Computed values

GaMo3Si5 (space group Fdd2) | r2SCAN meta-GGA | mass per unit volume 6.72 g/cm^3 | energy relative to the most stable decomposition products 69 meV per atom | E_coh 5.14 eV per atom | Fermi-level density of states 0.48 per eV per atom
CsLaO6Ti2 (space group Pm-3m) | r²SCAN+rVV10 | calculated smallest valence-to-conduction band separation at the same k-point 2.24 eV
(0001) Al7Ge13Si4Te8 surface (space group P3m1) | optB86b-vdW | γ_surf 0.15 J m-2
Ag31CuO32S8Te8 (space group R3), gap: HSE06, wavelength: 589, thickness: 500 | r2SCAN meta-GGA | calculated Kane parameter E_p for the transition across the lowest direct bandgap 0.01 eV
Al2Ge5O13 (space group P2/m) | r²SCAN+rVV10 | heat of formation -2.26 eV per atom
CaBi2O6 (space group P-31m), (0001) surface | r2SCAN meta-GGA (remark: perhaps lowered by a distortion) | γ_surf 1.41 J m-2
Ca4Cu3Ga (space group Pmc2_1) | r2SCAN meta-GGA | shear modulus μ 17 GPa | E 44 GPa
AgBa3CaCu5 (space group P2_1/m) | r2SCAN meta-GGA | mean atomic volume 26.8 Å³/atom